Calculations on a defect pair of P at the C position and O at an interstitial site (P_C–O_i) in 4H-silicon carbide (4H polytype, charge 0, spin 1/2, on the quasi-cubic site of C, about C1 symmetry, nucleus: Si with 1 O at 1.62 Å and 3 C at 1.85 to 1.89 Å, with the most spin) with r2SCAN on HSE06 geometries (remark: this charge is never the stable one; probably depends on the cell's size; sensitive to the k-mesh; the isotropic part lacks core polarization) yield an A_iso(²⁹Si) of -123 MHz and an anisotropic ²⁹Si hyperfine constant b (A∥ = a + 2b) of -17.6 MHz.

Calculations on a defect pair of a lattice vacancy and Li at an interstitial site (Va_Si–Li_i) in diamond cubic silicon (Fd-3m) (charge +1, spin 1, about C3v symmetry, nucleus: Si with 4 Si at 2.36 to 2.37 Å, 3.69 Å from the atom with the most spin, mean of 3 alike) with HSE06 (remark: the isotropic part lacks core polarization) yield an A_iso(²⁹Si) of -11.2 MHz and an anisotropic ²⁹Si hyperfine constant b (A∥ = a + 2b) of -2.61 MHz.

Calculations on Nb at the Si position (Nb_Si) in beta-silicon nitride (charge -1, spin 1, about Cs symmetry, nucleus: Si with 4 N at 1.67 to 1.76 Å, 3.02 Å from the atom with the most spin, mean of 2 alike) with r2SCAN on HSE06 geometries (remark: the isotropic part lacks core polarization) yield an A_iso(²⁹Si) of -11.5 MHz and an anisotropic ²⁹Si hyperfine constant b (A∥ = a + 2b) of 0.53 MHz.